First-principles data

We ran r2SCAN meta-GGA on NbW [Amm2] (+1.6% uniaxial strain along [001], other dimensions held) and found that its average nearest-neighbour interatomic distance is 2.777 angstrom, its minimum first-shell coordination distance d_min of Nb is 2.784 angstrom and its largest Nb–ligand distance in the first coordination shell is 3.325 angstrom. When rhombohedral KTlMnSnI₆ [No. 146] (with the lattice vectors of TlAgMnSnI₆) is calculated with HSE06 hybrid DFT, the average nearest-neighbour interatomic distance is 3.005 angstrom and the ⟨d_NN⟩ (K site, 6-fold coordination) is 3.482 angstrom. We ran r2SCAN meta-GGA on orthorhombic Sc₂Cu₂Al₂InSn [No. 65] (ε_biax = +2.25% in the (100) plane, all other strains zero) and found that its average nearest-neighbour interatomic distance is 2.922 angstrom, its minimum first-shell coordination distance d_min of Sc is 2.957 angstrom and its largest Sc–ligand distance in the first coordination shell is 3.005 angstrom. We ran HSE06 hybrid DFT on orthorhombic Ba₂HfOS₃ [No. 71] (ε_biax = +1% in the (001) plane, all other strains zero) and found that its average nearest-neighbour interatomic distance is 2.594 angstrom, its minimum first-shell coordination distance d_min of O is 2.078 angstrom and its largest O–ligand distance in the first coordination shell is 2.078 angstrom.